Q: What does DD-PBE0 on HSE06 geometries give for an Ir substitutional on Si (Ir<sub>Si</sub>) in β-trisilicon tetranitride (charge -1, spin 1, about Cs symmetry, nucleus: Si with 4 N at 1.66 to 1.73 Å, 3.17 Å from the atom with the most spin) (remark: the ground state is unsure)?
A: The Voronoi atomic spin population ρ is 0.021 electrons.

Task: estimate the rev-vdW-DF2 result for Si<sub>3</sub>H<sub>8</sub>(ads) → SiH<sub>3</sub>SiH<sub>2</sub>SiH<sub>2</sub>(ads) + H(ads) on Mo<sub>3</sub>Si(110) (Si termination, O precoverage 17.0 nm⁻²) (lateral cell area: 1.35 nm²) (remark: this method missed its lab check on clean surfaces' barriers; the layer has a lower arrangement that the search missed; the surface itself rearranges; counts from the reactant's rearranged layer; the top may be too high, as its layer is in a higher form than the reactant's; the search may have missed a lower arrangement of the layer; may include a further rebuilding of the surface; a lower path, on which other bonds change too, may exist).
Answer: E<sub>a</sub>,app (from the gas-phase reactant) 0.50 eV

Q: What does harmonic transition-state theory on r2SCAN+rVV10//rev-vdW-DF2 give for the reaction MoO2I2* → MoOI2* + O* on Mo(321) precovered with 7.2 CH3 per nm² (1.11 nm² cell) (remark: the same calculation in rev-vdW-DF2 missed its lab check on clean surfaces' barriers; the saddle has no imaginary mode on a rigid slab; the layer rearranges into a higher form than its reference, and a lower one may exist; the search may have missed a lower arrangement of the layer; may be too fast, as any rise to the separated fragments isn't counted)?
A: The common logarithm of the reaction probability per surface collision from the gas phase at 300 °C, layer blocking not included is 0.0.

Q: What does r2SCAN on HSE06 geometries give for a pair made of a S substitutional on O and a vacancy on the O sublattice (S<sub>O</sub>–V<sub>O</sub>) in wurtzite zinc monoxide (charge +1, spin 1/2, about Cs symmetry, nucleus: Zn with 3 O at 1.91 to 1.94 Å, 3.51 Å from the atom with the most spin) (remark: this charge is never the stable one)?
A: The ⁶⁷Zn quadrupolar coupling constant C<sub>Q</sub> is 52.3 MHz and the Voronoi atomic spin population ρ is 0.065 electrons.